Calculated properties

* C16H22N2O5 [P1]: r²SCAN+rVV10 computed bandgap energy 3.34 eV
* CdCs2F6Ni [Fm-3m]: HSE06 hybrid DFT computed bandgap energy 5.63 eV
* Au3PdSr3 [C2/m]: r2SCAN meta-GGA computed bandgap energy 0.00 eV
* Ag2Te [P-3m1]: HSE06 hybrid DFT computed bandgap energy 0.49 eV; vs measured: Ag2Te (P21/c): band gap = 0.06 eV (bulk)
* Rb4IrF10 [I4/m]: r2SCAN meta-GGA computed bandgap energy 0.00 eV
* Cl8Cu2KMn [P-1]: HSE06 hybrid DFT computed bandgap energy 1.62 eV
* Ba4Ir2O10Rh [Cmc21]: HSE06 hybrid DFT computed bandgap energy 1.26 eV
* CuLi2O4Sc [I-4m2]: HSE06 hybrid DFT computed bandgap energy 1.85 eV
* PtCu5Au4 [P4/mmm]: r2SCAN meta-GGA computed bandgap energy 0.00 eV
* In4SnTe7 [Pmn21]: HSE06 hybrid DFT computed bandgap energy 1.53 eV
* FePd6Cu2 [C2/m]: HSE06 hybrid DFT computed bandgap energy 0.00 eV
* CsSrFe2Br8 [P-1]: HSE06 hybrid DFT computed bandgap energy 1.22 eV
* K3MgNi2F9 [P-3m1]: r²SCAN+U computed bandgap energy 5.37 eV
* AsCa2Ni4Sb3 [P-4m2]: HSE06 hybrid DFT computed bandgap energy 0.00 eV
* Ba2InLaTe5 [Cmc21]: HSE06 hybrid DFT computed bandgap energy 1.33 eV
* Y6PTe3S2 [C2/m]: r²SCAN+rVV10 computed bandgap energy 0.00 eV
* Ca3Ga2Ni [Pnma]: r2SCAN meta-GGA computed bandgap energy 0.00 eV
* Rb2Tl3InBr6 [C2/m]: HSE06 hybrid DFT computed bandgap energy 2.94 eV
* Y4O4Se3 [Amm2]: HSE06 hybrid DFT computed bandgap energy 2.01 eV
* BeF5Mo [C2/c]: HSE06 hybrid DFT computed bandgap energy 4.35 eV
* SbSn4Te5 [I4/m]: r²SCAN+rVV10 computed bandgap energy 0.00 eV
* C4H7CuNO5 [P21/c]: HSE06 hybrid DFT computed bandgap energy 4.02 eV
* SeTe2Zr2 [P-3m1]: r²SCAN+rVV10 computed bandgap energy 0.00 eV
* PtVTe4 [P2/m]: HSE06 hybrid DFT computed bandgap energy 0.00 eV